Computed values

[DFT-r2SCAN] Pb2Hg4O(NO3)6 (space group Fd-3m): distance between the nearest nitrogen and oxygen atoms = 1.25 Å, distance between the nearest mercury and oxygen atoms = 2.12 Å, distance between the nearest lead and oxygen atoms = 2.79 Å
[DFT-HSE06] Cs2TlTcCl6 (space group Fm-3m): calculated VBM–CBM gap = 2.03 eV
[DFT-r2SCAN] Sc3AuZn2 (space group P4/mmm): G = 49.0 GPa, elastic modulus = 125 GPa, transverse contraction ratio = 0.27, D_calc = 6.83 g cm⁻³, bulk modulus B = 91.4 GPa, universal elastic anisotropy (AU) = 0.93
[DFT-r2SCAN] GeV4Te4S4 (space group F-43m): electric field gradient Vzz at Ge = 0.148 ×10²¹ V/m², asymmetry parameter η of the Ge EFG tensor = 0.00, magnitude of e²qQ/h at the Ge site = 0.700 MHz, highest Ge NQR frequency = 0.117 MHz, electric field gradient Vzz at V = -2.28 ×10²¹ V/m², asymmetry parameter η of the V EFG tensor = 0.29
[DFT-r2SCAN] Zr2IrPt3Si4 (space group P-4m2): DOS at EF with SOC = 0.16 per eV per atom, E_coh (SOC) = 6.17 eV per atom
[DFT-r2SCAN] Mn2Co2NiIrAl2 (space group P-4m2), 193Ir Mössbauer parameters: isomer shift at Ir nuclei with respect to a metallic Ir absorber = 0.56 mm/s
[DFT-HSE06] Rb3NaIr2O8 (space group C2/m): maximum magnitude of the atomic-sphere moment μ(Ir) = 0.33 μB, maximum magnitude of the atomic-sphere moment μ(O) = 0.16 μB
[DFT-r2SCAN] V6Cr5Si (space group Immm): worst-axis ρ0λ = 14.8 ×10⁻¹⁶ Ω m², spin polarization of the current = -34 %
[DFT-r2SCAN] RuSi (space group C2/m): L* = 72, redness (a*) = -2, b* value = -5, metric chroma C*ab = 5
[DFT-r2SCAN] Rb3LuSb2O6 (space group P-3m1): electric field gradient Vzz at Lu = -1.29 ×10²¹ V/m², asymmetry parameter η of the Lu EFG tensor = 0.00, magnitude of e²qQ/h at the Lu site = 109 MHz, highest Lu NQR frequency = 23.3 MHz, electric field gradient Vzz at Sb = -30.2 ×10²¹ V/m², asymmetry parameter η of the Sb EFG tensor = 0.00
[DFT-r2SCAN] LaGa3Ge (space group Cmcm): La 5d partial density of states at the Fermi level per eV per La atom = 0.43, La 4f partial density of states at the Fermi level per eV per La atom = 0.14, Ga 4s partial density of states at the Fermi level per eV per Ga atom = 0.11, Ga 4p partial density of states at the Fermi level per eV per Ga atom = 0.18, Ge 4s partial density of states at the Fermi level per eV per Ge atom = 0.068, Ge 4p partial density of states at the Fermi level per eV per Ge atom = 0.28
[DFT-r2SCAN] YbAgS2 (space group I4_1/amd): Yb magnetic moment = 0.60 μB
[DFT-r2SCAN] Sr2Au5Ge (space group I4mm): DOS at EF with SOC = 0.29 per eV per atom
[r2SCAN+rVV10] MoSb (space group P4/nmm): L* = 79, redness (a*) = 3, b* value = 1, metric chroma C*ab = 3
[DFT-r2SCAN] Sc2HfAlN (space group P4/mmm): bare plasma frequency ωpl = 3.98 eV, root-mean-square Fermi velocity = 4.57 ×10⁵ m/s, ρλ = 14.4 ×10⁻¹⁶ Ω m², lowest Drude plasma frequency = 3.91 eV, largest intraband plasma frequency = 4.13 eV, ρ0λ along the best axis = 13.5 ×10⁻¹⁶ Ω m²
[DFT-r2SCAN] CaPt2SnSb (space group P21/m): 5d-projected electron count per Pt site in the occupied bands = 9.2, normalized first moment of the occupied Pt 5d projected density of states about EF = -3.70 eV, 5s-projected electron count per Sn site in the occupied bands = 1.5, normalized first moment of the occupied Sn 5s projected density of states about EF = -7.96 eV, 5p-projected electron count per Sn site in the occupied bands = 2.9, normalized first moment of the occupied Sn 5p projected density of states about EF = -3.59 eV
[r2SCAN shifted to the HSE06 gap] CaAsS3 (space group P2_1/c): direct absorption edge (α = 1 μm⁻¹) = 3.32 eV, calculated onset–gap separation (E_onset − E_gap) = 0.13 eV, direct absorption edge (α = 10 μm⁻¹) = 3.47 eV, absorption coefficient at 589 nm from direct transitions = 0.00 per μm, ideal solar conversion efficiency of a 0.5 micron thick PV cell without phonon-assisted absorption = 2.0 %
[r2SCAN+rVV10] TaSe2I2 (space group C2/m): average volume of tantalum atoms by Bader partitioning = 14.0 Å3, average volume of selenium atoms by Bader partitioning = 28.3 Å3, average volume of iodine atoms by Bader partitioning = 39.5 Å3
[DFT-r2SCAN] Ca2Au2InAl3 (space group Cm): C46 = 0.7 GPa
[DFT-r2SCAN] Pd5Au2 (space group C2/c): absolute local spin moment on Pd including SOC = 0.23 μB, total spin magnetic moment with spin-orbit coupling = 1.13 μB per formula unit
[r2SCAN+rVV10] ZnInGeAs3 (space group Cm): C11 = 129 GPa, C12 = 30.8 GPa, C13 = 40.5 GPa, C22 = 121 GPa, C23 = 45.9 GPa, C33 = 116 GPa
[DFT-r2SCAN] Pr2Fe17N3 (space group R-3m): worst-axis ρ0λ = 39.5 ×10⁻¹⁶ Ω m², spin polarization of the current = 34 %
[r2SCAN + spin-orbit coupling] Cs2Cd2O3 (space group P21/c): valence-band spin splitting Δv = 0.00 meV, valence-band spin-splitting coefficient α = 0.00 eV Å, spin splitting of the conduction band = 0.00 meV, k-linear conduction-band spin-splitting coefficient = 0.00 eV Å
[DFT-r2SCAN] Zr4InC2 (space group R-3m): Im ε_inter at ħω = 0.5 eV = 39, Im ε_inter at ħω = 0.75 eV = 36, Im ε_inter at ħω = 1 eV = 22, Im ε_inter at ħω = 1.25 eV = 18, Im ε_inter at ħω = 1.5 eV = 18, Im ε_inter at ħω = 2 eV = 18